Calculated properties

With a mean-field microkinetic model on optB88-vdW//rev-vdW-DF2 (worse than guessing on published processes), we obtain for thermal ALD of iridium on the Ir(111) surface by sequential exposure to dicarbonyl(ethylcyclopentadienyl)iridium(I) and H2O2 (doses: 10 Pa for 2 s then 100 Pa for 10 s, with 5 s purges) (remark: this model missed its lab check; the precursor already loosens a ligand as it lands; the model has no sink for the precursor's carbon, so any that stays limits growth; self-limited growth, with solid C favoured) a net GPC (Ir, 200 °C) of 1.9 atoms/nm².